| compound | symmetry | case | theory | remark | result |
|---|---|---|---|---|---|
| Ti4N3 | R-3m | - | rev-vdW-DF2 | doubtful: the average over energy may be far from the value at the Fermi level itself, and can even change the other way | electronic density of states near the Fermi level (within about 0.4 eV) 0.489 states/eV per atom |
| MoPt3Pd3 | P63/m | - | r2SCAN meta-GGA | - | electronic density of states near the Fermi level (within about 0.4 eV) 0.826 states/eV per atom |
| orthorhombic Ni<sub>4</sub>Zr<sub>3</sub>Si<sub>4</sub> | Immm | - | DFT (PBEsol) | - | electronic density of states near the Fermi level (within about 0.4 eV) 0.414 states/eV per atom |
| tetragonal Ga<sub>2</sub>Pd<sub>3</sub>Mn | P4/mmm | - | DFT (PBEsol) | - | electronic density of states near the Fermi level (within about 0.4 eV) 0.465 states/eV per atom; spin polarisation in the vicinity of the Fermi level -16.18 %; maximum atom-resolved spin moment 3.890 μ_B |
| rhombohedral Cu<sub>7</sub>Ag<sub>2</sub> | R-3 | Au atom occupying a Cu lattice site (next to 6 Ag and 6 Cu), 1-in-28 replacement | r2SCAN meta-GGA | - | electronic density of states near the Fermi level (within about 0.4 eV) 0.284 states/eV per atom |
| PtPdAgB | R3m | neutral B vacancy, 28-atom cell | r2SCAN meta-GGA | - | electronic density of states near the Fermi level (within about 0.4 eV) 0.288 states/eV per atom |
| cubic RuO<sub>2</sub> (ruthenium dioxide) | Pa-3 | Ir atom occupying a Ru lattice site, 1-in-8 replacement | r2SCAN-L | - | electronic density of states near the Fermi level (within about 0.4 eV) 0.495 states/eV per atom |
| 1T-NbS2 | P-3m1 | C substituting for S, 12.5% C | r2SCAN+rVV10 | - | electronic density of states near the Fermi level (within about 0.4 eV) 0.347 states/eV per atom |
| rhombohedral Bi<sub>4</sub>Pd<sub>4</sub>TeSe<sub>3</sub> | R3 | - | DFT (PBEsol) | - | electronic density of states near the Fermi level (within about 0.4 eV) 0.414 states/eV per atom; alloy formation enthalpy from the P213 parent compounds PdBiSe and PdBiTe 8.495 meV atom⁻¹ |
| orthorhombic AlGaNiRu | Pmmm | - | rev-vdW-DF2 | - | electronic density of states near the Fermi level (within about 0.4 eV) 0.337 states/eV per atom |
| MgCu8In3 | Cm | - | optB88-vdW | - | electronic density of states near the Fermi level (within about 0.4 eV) 0.346 states/eV per atom |
| orthorhombic Ir<sub>4</sub>CoY | Cmmm | - | DFT-LDA | - | electronic density of states near the Fermi level (within about 0.4 eV) 1.302 states/eV per atom |